Simulation summary

Crystal; System; Functional; Remark; Result
InAs/InxAl1−xAs (x = 0.6875) heterostructure (substrate: InP(001)); -; HSE06+SOC; -; "conduction band offset (In0.6875Al0.3125As relative to InAs) 0.438 eV; valence band offset (InAs relative to In0.6875Al0.3125As) 0.246 eV; computed bandgap of InAs 0.319 eV; computed bandgap of In0.6875Al0.3125As 1.003 eV"
TiTe on 4H-SiC(0001); -; r2SCAN with HSE06 band edges; this method failed its lab check; "electron injection barrier 0.97 eV; hole injection barrier 2.17 eV"
ScPd on CdS(0001); -; DFT (r2SCAN); -; γ_int -1.08 J/m²
O as an interstitial at the interface of C49-TiSi2(010) on Si(001); 1.69×10¹⁴ per cm²; DFT (r2SCAN); "another sort of site lies lower; the contact is strongly strained; an idealized interface; this method failed its lab check"; "E_seg (from bulk Si) -0.92 eV; difference in dopant formation energy, interface minus bulk C49-TiSi2 -3.28 eV; energy change on moving the impurity from the interior of Si to the interior of C49-TiSi2 2.36 eV"
NiGe(001)/Ge(001) interface with Si substituted for Ge; 1.03×10¹⁴ per cm²; hybrid DFT (HSE06); "the contact is strongly strained; an idealized interface; the same calculation in r2SCAN failed its lab check"; "E_seg (from bulk Ge) -0.38 eV; energy of segregation to the interface from within NiGe -0.05 eV; relative solute energy in bulk NiGe (solute in bulk Ge taken as zero) -0.34 eV"
LiTa3O8(110)/SiO2(001) [P4_32_12] interface; -; r2SCAN+rVV10 with HSE06 band edges; -; "valence band offset (LiTa3O8 relative to SiO2) 0.62 eV; conduction band offset (LiTa3O8 relative to SiO2) -2.07 eV"
largely disordered AlCd on amorphous ZrO2 with 7 O/nm² between them; -; r2SCAN with HSE06 band edges; "a learned potential made the glass; doubtful"; hole injection barrier 4.02 eV
YbIn(100) on Mn3Ga(001); -; r2SCAN+rVV10; -; "work of separation 2.61 J/m²; minimum atom–atom distance between film and substrate 2.81 Å; work function of YbIn minus that of Mn3Ga -0.10 eV"